HfCaK2Se4 [P2/m, #10] was studied in optB88-vdW, where its calculated largest spacing between adjacent energy levels near the Fermi level equals 0.934 eV and its calculated HOMO-LUMO gap equals 0.934 eV.

Within r²SCAN, ScYN2 [Pmmm, #47] is found to have a calculated largest spacing between adjacent energy levels near the Fermi level of 0.449 eV and a calculated HOMO-LUMO gap of 0.449 eV.

Within AM05, germanium at the cadmium position in orthorhombic dicadmium stannate (25% Ge) is found to have a calculated largest spacing between adjacent energy levels near the Fermi level of 0.599 eV and a calculated HOMO-LUMO gap of 0.599 eV.

A neutral silver vacancy in Ag2LiRbBr4 [I222, #23] (32-atom cell) was studied in HSE06, where its calculated largest spacing between adjacent energy levels near the Fermi level equals 2.970 eV and its calculated HOMO-LUMO gap equals 0.000 eV.

Within DD-RSH-CAM, a neutral fluorine vacancy (site 2 of 2) in CuAgBa2Te2F2 [P-4m2, #115] (32-atom cell) (remark: doubtful) is found to have a calculated largest spacing between adjacent energy levels near the Fermi level of 1.229 eV.

Gold at the arsenic position (6-fold site) in diarsenic triselenide [C2/m, #12] (1 in 12) was studied in optB88-vdW, where its calculated largest spacing between adjacent energy levels near the Fermi level equals 0.671 eV and its calculated HOMO-LUMO gap equals 0.671 eV. In the lab, undoped As2Se3 (amorphous) shows an optical gap of 1.8 eV (300 K, optical absorption).

Within SCAN+rVV10, a neutral tellurium-on-lead antisite (site 7 of 7) in Pb7S5SeTe [Imm2, #44] (28-atom cell) is found to have a calculated largest spacing between adjacent energy levels near the Fermi level of 0.206 eV and a calculated HOMO-LUMO gap of 0.206 eV.

Within PBEsol, Sn substituting for P in SrPS3 [P21/c] (25% Sn) is found to have a calculated largest spacing between adjacent energy levels near the Fermi level of 2.386 eV and a calculated HOMO-LUMO gap of 0.000 eV.